DFT results

AgPdF3 [P21/m]
functional: r²SCAN
E above hull: 7 meV atom⁻¹
energy of cohesion: 3.24 eV per atom
calculated density: 6.39 g/cc